Computed values

Calculations on Gd2Ti2O5S2 in I4/mmm with r2SCAN shifted to the HSE06 gap yield a calculated energy difference ΔE (absorption onset minus band gap) of 0.83 eV, an optical absorption edge at 10 μm⁻¹ (direct transitions only) of 3.65 eV, a coefficient of direct absorption for 589 nm light of 0.0076 per μm and an ideal solar cell efficiency for a 0.5 μm thick absorber with direct absorption only of 5.5 %.
With DFT (r2SCAN), we obtain for ScNi3Al2 in P6/mmm a B0 of 145 GPa.
With DFT (r2SCAN), we obtain for CaYPd4Al2 in P-6m2 a wavelength of the reflectance dip of 490 nm and a reflectance R(λ_dip) of 37 %.
With r2SCAN+rVV10, we obtain for KAgScCl5 in C2/c an energy spacing of the two uppermost valence bands of 0.04 eV.